According to HSE, a B-for-Ge substitution in spinel Ni₂GeO₄ (1 in 4) (remark: doubtful: the moment doesn't fit the electron count, so bands are partly filled on this k-mesh) has a calculated maximum gap around the Fermi energy of 3.662 eV, a calculated highest occupied to lowest unoccupied eigenvalue gap of 0.000 eV, a cell spin magnetic moment of 15.5 μ_B and a largest single-site spin moment (m_max) of 1.685 μ_B. According to DFT-LDA, Al₅NAs₄ (Cm) has a calculated maximum gap around the Fermi energy of 0.532 eV and a calculated highest occupied to lowest unoccupied eigenvalue gap of 0.532 eV. According to HSE, a neutral Tl-site vacancy in orthorhombic TlBr (24-atom cell) has a calculated maximum gap around the Fermi energy of 2.793 eV and a calculated highest occupied to lowest unoccupied eigenvalue gap of 0.000 eV. Experiment gives undoped TlBr (cubic, Pm-3m) a band gap of 2.68 eV (298 K). At the HSE level, SnSiO₃ (R-3) shows a calculated maximum gap around the Fermi energy of 3.084 eV and a calculated highest occupied to lowest unoccupied eigenvalue gap of 3.084 eV.